| crystal | system | functional | remark | result |
|---|---|---|---|---|
| free-standing (011) slab of polar orthorhombic (Pca21) Hf0.5Zr0.5O2 with 8 cation layers | polar axis c, Hf and Zr in alternate planes, with 1 × (O replaced by NH) on each face per 37 Å² cell, faces named by its polarization as cut | r2SCAN+rVV10 | not checked against measurements; the film left that phase as it relaxed, and what it became depends on the search; sensitive to the arrangement of H; the k-mesh can miss a band edge | ionisation energy EI on the P+ side 5.39 eV; E_vac − E_VBM at the negative polar surface 5.41 eV; electron affinity (positive polarization face) 1.65 eV; depth of the conduction band minimum below the vacuum level of the negative polar face 1.68 eV; calculated band gap (counting any surface states) 3.74 eV |
| free-standing (100) slab of polar orthorhombic (Pca21) HfO2 with 8 cation layers | polar axis ∥ c, double-sided H2O adsorption at 2 per 25 Å² per face | one-shot HSE06 on r2SCAN+rVV10 orbitals and geometries | this method missed its lab check; sensitive to the arrangement of H; the k-mesh can miss a band edge | mean bulk-based ionization potential (IP) of the top and bottom surfaces 7.00 eV |
| freestanding (-101)-oriented monoclinic ZrO2 (P21/c) thin film with a thickness of 3 cation layers | pristine surface | HSE06 on r2SCAN+rVV10 geometries | not checked against measurements; the film left that phase as it relaxed, and what it became depends on the search; the k-mesh can miss a band edge | ionisation energy (mean of both faces) 7.83 eV; mean electron affinity of the two faces 2.54 eV; calculated band gap (counting any surface states) 5.29 eV |
| free-standing wz-AlN(11-20) (bulk space group P6_3mc, thickness of 5 cation layers) | pristine surface | r2SCAN+rVV10 | not checked against measurements; the k-mesh can miss a band edge | ionisation energy (mean of both faces) 5.87 eV; mean electron affinity of the two faces 2.62 eV; calculated band gap (counting any surface states) 3.25 eV |
| free-standing rock-salt (Fm-3m) MgO(210) slab with 16 cation layers | (2×1) surface cell of 39 Å², 2 HF adsorbed per side | r2SCAN+rVV10 | the same calculation in HSE06 missed its lab check; sensitive to the arrangement of H; the k-mesh can miss a band edge | mean bulk-based ionization potential (IP) of the top and bottom surfaces 6.39 eV |